Crystal; Symmetry; Theory; Result
Ba2SeS6; P-1; r2SCAN+rVV10; "single-crystal elastic constant C11 55.1 GPa; single-crystal elastic constant C12 12.9 GPa; single-crystal elastic constant C13 21.5 GPa; single-crystal elastic constant C22 44.6 GPa; single-crystal elastic constant C23 27.2 GPa; single-crystal elastic constant C33 43.0 GPa"
C12H18BBrN3P; P-1; r2SCAN+rVV10; "single-crystal elastic constant C44 7.5 GPa; single-crystal elastic constant C55 3.7 GPa; single-crystal elastic constant C66 3.5 GPa; single-crystal elastic constant C14 -0.1 GPa; single-crystal elastic constant C15 -1.3 GPa; single-crystal elastic constant C16 0.5 GPa"
Na3YPu2S6; C2/m; DFT-r2SCAN; "mean net atomic charge of Na from Bader analysis 0.87 e; mean net atomic charge of Y from Bader analysis 2.03 e; mean net atomic charge of Pu from Bader analysis 1.82 e; mean net atomic charge of S from Bader analysis -1.38 e"
Li3Ca2OsO6; C2/m; DFT-r2SCAN; paramagnetic Curie–Weiss temperature -30 K
Ra2PdO4; I4/mmm; DFT-r2SCAN; DOS at the Fermi level 0.52 per eV per atom
Ta2NbIr; Ama2; DFT-r2SCAN; "main component Vzz of the EFG tensor at Nb 7.99 ×10²¹ V/m²; asymmetry parameter η of the Nb EFG tensor 0.15; magnitude of the Nb quadrupole coupling constant 61.8 MHz; highest Nb NQR frequency 10.3 MHz"
Li6CuF8; I4/mmm; DFT-r2SCAN; ΔEf -2.9 eV atom⁻¹
ScMg3; P4/mmm; DFT-r2SCAN; "main component Vzz of the EFG tensor at Sc -2.41 ×10²¹ V/m²; asymmetry parameter η of the Sc EFG tensor 0.00; magnitude of the Sc quadrupole coupling constant 12.8 MHz; highest Sc NQR frequency 2.75 MHz"